| Formula | Case | Functional | Remark | EA [eV] |
|---|---|---|---|---|
| GeHfSiTe₈V | ultrathin sheet | PBE | doubtful | 4.19 |
| PtS₆TiZr | ultrathin sheet, +0.75% in-plane biaxial strain | RPBE | - | 5.17 |
| Hf₃Se₇TeZr | ultrathin sheet, +4.8% in-plane biaxial strain | PBEsol | - | 4.96 |
| GeS | ultrathin sheet | PBEsol | doubtful: it relaxed to a cell whose proportions differ from the given one's by over 8% | 3.32 |
| Br₂Co | ultrathin sheet, +3% in-plane biaxial strain | MS2 | - | 5.09 |
| ordered AlSe₀.₅S₀.₅ | ultrathin sheet, +1% in-plane biaxial strain | revPBE | doubtful | 3.90 |
| GaTe | ultrathin sheet, uniaxially strained in-plane by +6%, normal to a shortest lattice vector, remaining dimensions unchanged | PW91 | - | 4.35 |
| InGa5Te6 | sheet, -1.2% biaxial strain in its plane | r²SCAN | - | 3.44 |
| Al₄S₂SeTe | ultrathin sheet | HSE06@PBE | doubtful | 3.71 |
| Br₃Ti | ultrathin sheet, uniaxial ε = -1.5% along the shortest lattice translation | r²SCAN | - | 4.98 |
| ordered Hf₀.₇₅Zr₀.₂₅Se₂ | ultrathin sheet, uniaxial ε = +3% along the shortest lattice translation | PBE | - | 5.00 |
| SSe₅Sn₃ | ultrathin sheet | revTPSS | doubtful | 5.31 |